Simulation summary

Within PBEsol, SnCdAg2STe3 (space group Cm, No. 8) (-3% [010] uniaxial strain) is found to have an atomic volume of 30.0 Å³ per atom.
intermetallic Rh3CuNi4 (space group P4/mmm, No. 123) was studied in MACE-MPA-0 (machine-learned potential), where its formation energy per atom equals 0.05 eV/atom.
Within mTASK, MgCuAgHfTe4 (space group I-4) (remark: doubtful) is found to have a hole effective mass (harmonic mean over directions) of 1.536 mₑ.
Cs2Bi2O5 (space group P1) (-0.75% uniaxial strain along [100]) was studied in PBEsol, where its atomic volume equals 23.3 Å³ per atom.
Ga2BAs3 (space group I-4m2, No. 119) ((001) biaxial strain, ε_∥ = +3%, ε_⊥ = 0) was studied in HSE12, where its calculated band-gap energy equals 1.41 eV.
ordered SnS1.5Se0.5 (space group P-1, No. 2) ((100) in-plane biaxial strain of +0.8%) was studied in rVV10 (remark: without LO-TO splitting), where its maximum zone-center phonon frequency (no LO-TO splitting) equals 295 cm⁻¹.
Within PBEsol, the scandium zirconium silicide ScZr2Si (space group I-4m2, No. 119) (remark: without LO-TO splitting) is found to have a maximum zone-center phonon frequency (no LO-TO splitting) of 259 cm⁻¹.
Pb2Sn2STe2Se (space group Pm, No. 6) was studied in HSE06 (remark: doubtful), where its m_e* equals 0.21 mₑ.